First-principles data

RPBE//r2SCAN+rVV10 gives the reaction AlCl* + F* + SiCl4(g) → AlCl2* + SiFCl3(g) at a top Al atom (originally bonded to 3 O and 3 F) on fluorine-passivated α-Al2O3(0001) with 15.3 fluorine atoms per nm² (1.37 nm² supercell) (remark: not checked against measurements; a state may be metastable) a ligand uptake energy (negative = exothermic) of 1.03 eV.